Simulation summary

InGaBP3 (P3m1), (0001) in-plane biaxial strain of +1%; r²SCAN; volume per atom: 19.4 A^3/atom
Ga4Se3S2 (C2/m); MACE-MPA-0 (machine-learned potential); volume per atom: 21.6 A^3/atom
YFI2 (P63/mmc), (11-20) in-plane biaxial strain of -3%; vdW-DF; volume per atom: 28.8 A^3/atom
LiH2PO3S (Cm); r²SCAN; volume per atom: 11.7 A^3/atom
CaAlIn5 (P4/mmm); PET-MAD-S 1.6 (machine-learned potential); volume per atom: 25.5 A^3/atom
Cs2PbF6 (P-3m1), at 1.5 GPa; PET-MAD-S 1.6 (machine-learned potential); volume per atom: 18.8 A^3/atom
Hf3ZrSn2 (P-4m2), -1.5% biaxial strain in the (001) plane; PET-OMat-S (machine-learned potential); volume per atom: 22.4 A^3/atom
Ca3SeC3 (Cmmm), +1.5% uniaxial strain along [010]; vdW-DF-C09; volume per atom: 20.8 A^3/atom